{"formula": "Ta₄Ir₅As₅(110) surface", "sg": "I4̄", "xc": "PBEsol", "surface formation energy [J/m2]": 1.82}
{"formula": "Cu(SCN)₂(001) surface", "sg": "P1̄", "xc": "r²SCAN+rVV10", "surface formation energy [J/m2]": 0.12}
{"formula": "Rb3AgO", "sg": "P63/mmc", "case": "(11-21) surface", "xc": "r²SCAN", "surface formation energy [J/m2]": 0.19}
{"formula": "Ba₆Ni₃ScHfOsO₁₈(011̄8) surface", "sg": "R3m", "xc": "r²SCAN", "remark": "may be polar", "surface formation energy [J/m2]": 1.38}
{"formula": "ScZr₂NbFe₈(103) surface", "sg": "P4̄m2", "xc": "r²SCAN+rVV10", "surface formation energy [J/m2]": 2.67}
{"formula": "Co2GaGe", "sg": "P-6m2", "case": "(10-11) surface", "xc": "r²SCAN", "surface formation energy [J/m2]": 1.20}
{"formula": "Tl2Sn2S3", "sg": "C2/c", "case": "(11-1) surface", "xc": "r²SCAN+rVV10", "surface formation energy [J/m2]": 0.36}
{"formula": "Cr₄GaC₂As(0001) surface", "sg": "P6₃/mmc", "xc": "r²SCAN", "surface formation energy [J/m2]": 1.07}
{"formula": "B₄C(010) surface", "sg": "Cmc2₁", "xc": "r²SCAN", "surface formation energy [J/m2]": 3.21}
{"formula": "NaHgBi", "sg": "Pnma", "case": "(102) surface", "xc": "r²SCAN+rVV10", "remark": "perhaps lowered by a distortion", "surface formation energy [J/m2]": 0.36}
{"formula": "CdTe(011̄2) surface", "sg": "P3̄m1", "xc": "r²SCAN+rVV10", "surface formation energy [J/m2]": 0.23}
{"formula": "NbO(PO₄)", "sg": "P4₁2₁2", "case": "(100) slab", "xc": "r²SCAN", "surface formation energy [J/m2]": 0.89}